First-principles data

| Crystal | Space group | Method | Net magnetic moment [μB/atom] |
|---|---|---|---|
| Mg11GaSe4S8 | P1 | r²SCANh | 0.00 |
| WCoBe | Imma | r²SCAN | 0.56 |
| LiY7SnSi7 | Pmmn | r²SCAN | 0.00 |
| Ca4TiN4 | P-43m | HSEsol | 0.00 |
| Hf4Si3As5 | Pm | r²SCAN | 0.00 |
| TiV2Tc3 | P4/mmm | r²SCAN | 0.00 |
| Mo5Ga | P-3m1 | r²SCAN | 0.00 |
| KTi4GeO2Te2 | P4mm | r²SCAN | 0.06 |
| Zr6Pb2C3Bi4 | C2/m | SCAN | 0.00 |
| Ru2Si3 | Pca21 | r²SCAN | 0.00 |
| Zn9Mn9N17 | P3m1 | r²SCAN | 0.57 |
| Hf4C3N | Pm-3m | r²SCAN | 0.00 |